When the point defect Ta_Pb in clausthalite (lead monoselenide) is calculated with r2SCAN+rVV10, the Bader charge of the Ta atom (defect charge +3) is 1.97 e.
We ran r2SCAN+rVV10 on the point defect Ta_i in orthorhombic diantimony triselenide (remark: this charge state isn't settled) and found that its Bader charge of the Ta atom (defect charge +5) is 1.84 e and its Bader charge of the Ta atom (defect charge -1) is 1.53 e.
We ran r2SCAN+rVV10 on interstitial Ta in Mg3CdTe4 (P-43m) (an ordered alloy) (remark: this charge state isn't settled) and found that its Bader charge of the Ta atom (defect charge 0) is 0.47 e and its Bader charge of the Ta atom (defect charge -1) is 0.13 e.
We ran r2SCAN meta-GGA on Ta on Zn's site in Zn2SnO4 (P4122) (on the 4a site with 6 O neighbours at a mean 2.13 Å) and found that its Bader charge of the Ta atom (defect charge +3) is 3.00 e.